Computed values

Sn2Sc2Te5 in P-3m1 was studied in r2SCAN+rVV10, where its minimum optical phonon frequency ω_min at the Γ point (imaginary modes negative) equals 34.04 cm-1.

Within WC, CaZrGa in P4/nmm is found to have a cell volume per atom of 24.8 A^3/atom.

Rh2Cu in I4/mmm (lattice parameters set to Au2Cu values) was studied in r2SCAN, where its density of states within about 0.2 eV of the Fermi energy equals 1.609 states/eV per atom, its average electron speed at the Fermi level equals 2.578 10⁵ m/s, its free-carrier plasma energy averaged over all directions equals 4.915 eV, its ab-plane unscreened plasma frequency equals 5.196 eV, its free-carrier plasma energy in the c direction equals 4.300 eV and its directionally averaged resistivity–mean free path product equals 6.926 10⁻¹⁶ Ω m².

KIF in I4/mmm was studied in HSE06, where its calculated band-gap energy equals 2.19 eV.